Computed values

Compound; Symmetry; Case; Theory; Remark; Result; expt.
ScAl5N6; P3m1; +3% biaxial strain in the (0001) plane, other dimensions held; LAK; -; computed minimum direct band gap 3.647 eV; -
As2Al2N3P; Pmm2; -; PBEsol; -; cell volume per atom 14.1 Å3/atom; -
MnSrCs2I2Br4; I4/mmm; -; PBEsol; doubtful; effective mass of electrons 1.74 m_e; -
ordered AgSn0.5Ge0.5Br3; R3; -4.5% strain along [0001], no Poisson relaxation; PBEsol; -; "total energy per atom referenced to zero strain 6.725 meV atom⁻¹; uniaxial stress (+ tensile, − compressive) -1.805 GPa"; -
SnSi5; Imm2; -4.5% strain along [001], no Poisson relaxation; LDA; -; computed band-gap energy 0.00 eV; -
CuCa2SrN; P4/mmm; -; PET-OMAD-S (machine-learned potential); -; lowest q = 0 optical phonon frequency ν_opt (minus sign if imaginary) 44.74 cm-1; -
Cu2GeS3; P31m; with the lattice vectors of Cu2GeSe3; HSE06; doubtful: a control may not isolate what it is meant to, or may not be quite as described; density of states within about 0.4 eV of the Fermi energy 0.256 states/eV per atom; -
MgLiNaSe2; P3m1; with the lattice vectors of NaLiMgS2; PBEsol; -; computed minimum direct band gap 2.496 eV; -
VNO2F6; Cmmm; at 1 GPa; HSE06+D3(BJ); -; lowest q = 0 optical phonon frequency ν_opt (minus sign if imaginary) 22.07 cm-1; -
Al4In2Sb3As3; P3m1; -; MACE-MPA-0 (machine-learned potential); -; formation enthalpy -0.21 eV/atom; -
LaRu; P63/mmc; -; HSE06; -; bulk modulus 92 GPa; -
SrVO2; R-3m; -; CHGNet 0.3.0 (machine-learned potential); not the ground state; "elastic stiffness c44 65.38 GPa; Poisson's ratio νH in the Hill approximation 0.254; longitudinal wave speed cL in a polycrystal 5.807 km/s; shear sound speed (polycrystalline) 3.334 km/s; θD from elastic constants 462.1 K"; -
TiAg; Pmma; -1.2% biaxial strain in the (010) plane; HSE06; -; net magnetic moment μ 0.76 μB per atom; -
hexagonal diamond Si; -; under uniaxial strain of -1% in the [0001] direction; PET-MAD-S 1.6 (machine-learned potential); -; "lowest q = 0 optical phonon frequency ν_opt (minus sign if imaginary) 116.6 cm-1; isotropic average of the lattice thermal conductivity tensor at room temperature 131.0 W/m·K; lattice thermal conductivity perpendicular to the c axis at room temperature 131.2 W/m·K; κL,c(300 K) 130.8 W/m·K; direction-averaged lattice contribution to the thermal conductivity at room temperature with every element isotopically pure 140.0 W/m·K"; "Si (Fd-3m): thermal conductivity 1.45 W/(cm K) (n-type); unstrained Si (Fd-3m): thermal conductivity 150 W/(m K) (bulk); unstrained Si (fcc, Fd-3m): thermal conductivity 148 W/(m K) (298 K)"
Ga3PtTa2; R-3m; with the lattice vectors of Ta2PtCu3; PBEsol; -; lowest q = 0 optical phonon frequency ν_opt (minus sign if imaginary) 53.36 cm-1; -
MoB2; Pmmn; -; TM; -; formation enthalpy -0.38 eV/atom; MoB2 (phase not stated): formation enthalpy -23 kcal/mol, or -0.332 eV/atom (298 K)